Calculated properties

At the transition-state theory on rev-vdW-DF2//r2SCAN+rVV10 (no better than guessing on published processes) level, the initial uptake of tetrakis(dimethylamido)hafnium after the inhibitor butanethiol (100 Pa; a layer with a one-molecule gap in each cell wherever it stays) on amorphous WO3 with 4.1 OH per nm² (a model of tungsten's native oxide) versus amorphous HfO2 with 6.7 OH per nm² (precursor at 10 Pa) (remark: this method missed its lab check on sticking probabilities; first steps on ideal surfaces, not a film's selectivity; one patch of a glass that a learned potential made; the limits are for a further step that takes 1 s or no time; this approach missed its lab check on selectivity; uptake on HfO2 is rough; uptake on oxidised W is rough) shows a lower bound of log10 of the oxidized-W-to-HfO$_2$ uptake-rate ratio at 150 °C of 0.0, a lower bound of log10 of the oxidized-W-to-HfO$_2$ uptake-rate ratio at 250 °C of 0.0, an upper bound of the log10 uptake-rate ratio of oxidised W to HfO$_2$ at 150 °C of 1.0 and an upper bound of the log10 uptake-rate ratio of oxidised W to HfO$_2$ at 250 °C of 2.7.